Calculated properties

β-Si3N4(0001) surface with OH and NH densities of 6.0 and 6.0 nm⁻², respectively, reaction O-H* + HfCpCl3 → O-HfCl3* + CpH (HfCpCl3 = trichloro(cyclopentadienyl)hafnium), 1.50 nm² cell, gas at 10 Pa; transition-state theory on HSE06-D3(BJ)//r²SCAN+rVV10 (remark: r2SCAN+rVV10 missed its lab check on sticking probabilities; includes a surface proton's move; the slab has a lower form; with estimated vibrations); log10 of the net rate per site in s⁻¹ at 150 °C, ignoring competing reactions -7.8; log10 of the net rate per site in s⁻¹ at 250 °C, ignoring competing reactions -6.5; log10 of the net rate per site in s⁻¹ at 350 °C, ignoring competing reactions -5.7; log10 of the net rate per site in s⁻¹ at 450 °C, ignoring competing reactions -5.1
amorphous TiO2 surface with an OH density of 4.1 nm⁻², reaction O-[C3H9Si]* + Ru(EtCp)2 → O-Ru(EtCp)* + [C3H9Si]EtCp (Ru(EtCp)2 = bis(ethylcyclopentadienyl)ruthenium) at a full inhibitor layer of (dimethylamino)trimethylsilane (bound by SiMe3(NMe2) + H* → SiC3H9* + C2H7N; 3.4 per nm²), 1.46 nm² cell, gas at 10 Pa; transition-state theory on HSE06-D3(BJ)//r²SCAN+rVV10 (remark: not checked against measurements; a higher saddle may lie on the way; one patch of a glass that a learned potential made; with estimated vibrations); log10 of the net rate per site in s⁻¹ at 150 °C, ignoring competing reactions -46.0; log10 of the net rate per site in s⁻¹ at 250 °C, ignoring competing reactions -37.5; log10 of the net rate per site in s⁻¹ at 350 °C, ignoring competing reactions -31.7